| Crystal | Case | Method | Remark | Result |
|---|---|---|---|---|
| C at a subsurface interstitial site of Mo(100) | 1.3 C atoms/nm², most stable site up to 2.15 Å deep | RPBE on rescaled rev-vdW-DF2 geometries | the same calculation in rev-vdW-DF2 missed its lab check on pure metals | C incorporation energy referenced to gaseous CH4 minus 2 H2 (negative means exothermic) 1.87 eV; energy with respect to surface-adsorbed C 1.75 eV |
| P in a subsurface interstitial site below the Si-terminated (10-11) face of MoSi2 in its hexagonal form | 1.4 P atoms/nm², most stable site 2.15 to 4.3 Å deep | r2SCAN+rVV10 on rescaled rev-vdW-DF2 geometries | the same calculation in rev-vdW-DF2 missed its lab check on pure metals; metastable, as a structure with a displaced host atom lies over 1 eV lower | energy change on absorbing one phosphorus atom from PH3 gas, leaving 3/2 H2 in the gas phase (negative if energy is released) 4.36 eV; energy with respect to surface-adsorbed P 5.68 eV |
| interstitial boron just below the Si/Ti-terminated (210) surface of TiSi | axes b < c < a, 1.0 B atoms/nm², most stable site up to 2.15 Å deep | rev-vdW-DF2 | this method missed its lab check on pure metals; run without spin, though it may be magnetic; a host atom moved far off its site | energy change on absorbing one boron atom from BH3 gas, leaving 3/2 H2 in the gas phase (negative if energy is released) -1.12 eV; energy with respect to surface-adsorbed B -1.60 eV |
| interstitial O atom just below the stepped (211) surface of iridium | 1.4 O atoms/nm², most stable site 2.15 to 4.3 Å deep | r2SCAN+rVV10 on rescaled rev-vdW-DF2 geometries | the same calculation in rev-vdW-DF2 missed its lab check on pure metals | reaction energy for H2O(g) → O(absorbed) + H2(g) (negative if exothermic) 4.43 eV; energy with respect to surface-adsorbed O 4.66 eV |